Computed values

| Compound | Space group | Case | Method | Remark | Result |
|---|---|---|---|---|---|
| Hf2ZrNbN4 | I-4m2 | - | DFT-PBEsol | - | bulk modulus K 290 GPa |
| Rb2CdFCl3 | Immm | (100) surface, 11.1 Å film | DFT-HSE06 | - | surface formation energy 0.24 J/m^2 |
| rhombohedral AuBi₂Sb | R-3m | (11-20) surface plane, 10.7 Å film | rMS-RPBEl | - | WF 4.18 eV |
| orthorhombic Sc₅PBiAs₃ | Imm2 | - | DFT-r2SCAN | - | theoretical density 5.324 g/cm³; nearest-neighbor distance averaged over all atoms 2.715 Å; lattice parameter a 3.890 Å; unit-cell parameter b 5.594 Å; c-axis length 19.76 Å; avg. distance from Bi to its 6 NNs 2.904 Å |
| bridgmanite (magnesium metasilicate) | Pnma | bromine atom occupying an oxygen lattice site (4-fold site), 1 in 24 | vdW-DF2 | doubtful: it includes the strain energy of another functional's geometry | ΔE_sub 10.64 eV |
| tetragonal V₂CoPd | P4/mmm | - | HSE12s | - | computed band gap Eg 0.00 eV |
| tetragonal ScPdIn₅ | P4/mmm | neutral oxygen at an interstitial site, 28-atom cell | HSEsol | - | DOS within ~0.4 eV of EF 0.313 states/eV per atom |
| cubic MgLaCuZn | F-43m | (110) surface plane, 9.7 Å film | DFT-HSE06 | - | DOS within ~0.2 eV of EF 0.447 states/eV per atom |